Simulation summary

r²SCAN gives Hf4CoP (P4/mcc) a vibrational contribution to the free energy at 50 K of 27 meV/atom, a vibrational contribution to the free energy at 100 K of 22 meV/atom, a vibrational contribution to the free energy at 200 K of 0.0 meV/atom, a vibrational contribution to the free energy at 298 K of -33 meV/atom, a vibrational contribution to the free energy at 600 K of -178 meV/atom and a vibrational contribution to the free energy at 1000 K of -430 meV/atom.